We ran HSE06 with a spin-orbit shift on a vertical GaS/BiTeBr heterostructure of monolayers and found that its calculated E_g(bottom layer) is 1.226 eV and its calculated E_g(top layer) is 3.297 eV.
When Fe2RhPd [P4/mmm] is calculated with r2SCAN + SOC, the local orbital moment on Fe for spin quantisation along the c axis is 0.059 Bohr magnetons, the local orbital moment on Rh for spin quantisation along the c axis is 0.067 Bohr magnetons, the local orbital moment on Pd for spin quantisation along the c axis is 0.038 Bohr magnetons, the orbital moment of Fe for a-axis magnetisation is 0.064 Bohr magnetons, the orbital moment of Rh for a-axis magnetisation is 0.063 Bohr magnetons and the orbital moment of Pd for a-axis magnetisation is 0.037 Bohr magnetons.
When Ge2Sb2Se5 [P-3m1, no. 164] is calculated with r2SCAN + SOC (remark: The undoped crystal's own electrons and holes change the coefficient by 10 μV/K or more up to 10¹⁸ per cm³ at 600 K and up to 10¹⁹ at 900 K, and the second set's often at heavier doping and lower temperature too. Those values hang on the gap, and on giving electrons and holes the same relaxation time. r2SCAN usually makes a gap too narrow. HSE06 gives these bands a gap of 0.38 eV), the intrinsic thermopower at 300 K is 12 μV/K.
When LaAuSb2 [P4/nmm, no. 129] is calculated with r2SCAN, the longitudinal elastic wave velocity is 3.39 km/s, the transverse sound speed c_T is 1.73 km/s and the θ_D is 192 K.
We ran r2SCAN on La2RuIrIn4 [Amm2, no. 38] and found that its size of the Ir NMR quadrupolar coupling C_Q is 761 MHz and its frequency of the uppermost Ir NQR line is 381 MHz.
We ran r2SCAN on SrCuZrS3 [Cmcm, no. 63] and found that its Curie-Weiss temperature θ_CW is 0.34 K.
When Nb on Ti's site in TiSn2O4 [P42/mbc] (in the growth that favours it most) is calculated with r2SCAN with HSE06 band edges, the E_f(q = +1, E_F = E_VBM) is -0.80 eV, the E_f(q = 0, E_F = E_VBM) is 0.70 eV and the E_f(q = -1, E_F = E_VBM) is 2.42 eV.
When recoil-free γ-ray resonance absorption by gold-197 in La2AuSi [P2_1/m, no. 11] is calculated with r2SCAN, the ΔE_Q(Au) is 2.47 mm/s, the principal EFG component V_zz at the Au site is 23.0 ×10²¹ V/m² and the EFG asymmetry (Au) is 0.24.
We ran r2SCAN on recoil-free γ-ray resonance absorption by gold-197 in Hf4CoAu [P4/mmm, no. 123] and found that its ΔE_Q(Au) is -2.19 mm/s, its principal EFG component V_zz at the Au site is -20.7 ×10²¹ V/m² and its EFG asymmetry (Au) is 0.00.
We ran r2SCAN+rVV10 with HSE06 band edges on the AlAs(100)/ZnSnAs2(100) interface, lattice match 3 (remark: not checked against measurements) and found that its valence band step from the substrate to the film is -0.75 eV and its conduction band step from the substrate to the film is 0.59 eV.
When strontium sulfate [P2_1/c, no. 14] (for T = 600 K) is calculated with r2SCAN, the Γ_4ph as a percentage of Γ_total for heat-carrying phonons is 18 and the percent of lattice heat conduction due to interband phonon tunneling is 37.
We ran r2SCAN+U shifted to the HSE06 gap on ZnTiMo(PO4)3 [R3c, no. 161] and found that its long-wavelength limit of the optical refractive index n_∞ is 1.92 and its n(589 nm) is 1.50.